DFT results

At the LDA level, phosphorus incorporated on the selenium sublattice in Cu2OSe (C2) (site fraction 1/8) shows a mean density of states in a window of roughly ±0.4 eV centred on E_F of 0.382 states/eV per atom. According to PET-OMat-S (machine-learned potential), MnCrIr6Si8 (R3) has a bulk modulus B of 136 GPa. According to r2SCAN, neutral nickel on the platinum site in FeNi6Pt (Fm-3m) (relative to the pure elements, supercell of 32 atoms) has an E_form of 0.53 eV. According to LDA, HfSe6Zr2 (P-3m1) has a calculated ε(lowest unoccupied) − ε(highest occupied) of 0.000 eV. According to PBEsol+D3, Cd4SSe2Te (Pm) has a CBM effective mass of 0.06 mₑ. At the LDA level, a sheet of CdCl4Zn (C2/m) (2L) shows an electron affinity χ of 4.33 eV. According to HSE06+D3(BJ), the neutral tin vacancy (site 2 of 2) in CdMgO6Sn2 (Cm) (supercell of 30 atoms) (remark: doubtful) has a calculated width of the largest electronic gap close to E_F of 0.784 eV. According to LDA, a sheet of CdCl2 (cadmium chloride) (R-3m) (3L) has a cleavage energy E_cl of 0.22 J m-2. At the r2SCAN level, zirconium incorporated on the niobium sublattice in NbO5Ta (P2/m) (site fraction 1/4) shows a calculated width of the largest electronic gap close to E_F of 2.467 eV and a calculated ε(lowest unoccupied) − ε(highest occupied) of 0.000 eV. At the PBE0@PBE level, the O4SiSn (010) surface (Cmmm) (6.4 Å slab) shows a calculated lowest direct bandgap of 4.114 eV. At the LDA level, hafnium incorporated on the zirconium sublattice in Ag2BaSb4Zr (P4mm) (site fraction 1/4) (remark: doubtful) shows a ΔE_sub of 0.60 eV. At the PBEsol+D3(BJ)-ATM level, a sheet of CdI2-type titanium ditelluride (4L) shows a cleavage energy E_cl of 0.99 J m-2. According to rev-vdW-DF2, Cr substituting for W in a sheet of MoWSe4 (25% Cr) (remark: doubtful) has a calculated width of the largest electronic gap close to E_F of 1.244 eV and a calculated ε(lowest unoccupied) − ε(highest occupied) of 1.244 eV. At the r2SCAN level, chlorine incorporated on the sulfur sublattice (site 1 of 4) in Mo3ReS8 (Pmm2) (12.5% Cl-doped) shows a mean density of states in a window of roughly ±0.4 eV centred on E_F of 0.419 states/eV per atom. At the PBE level, the Co2NiSi6 (100) surface (I4/mmm) (7.5 Å slab) shows an E_vac − E_F of 5.00 eV. At the PBEsol level, Al2Ga4N5P (P1) (remark: doubtful) shows a directionally averaged hole effective mass (harmonic mean) of 0.768 mₑ.